{"formula": "Al2 Mg1 O4", "sg": "I4_1/amd, No. 141", "xc": "r²SCAN", "density [g/cm3]": 3.61, "E_hull (compound itself excluded from the hull) [meV atom⁻¹]": 43, "cohesive energy of the solid [eV atom⁻¹]": 6.10, "expt.": "Al2 Mg1 O4 (Fd-3m): cohesive energy = 6.101 eV per atom; Al2 Mg1 O4 (spinel, Fd-3m): density = 3.55 g/cm³"}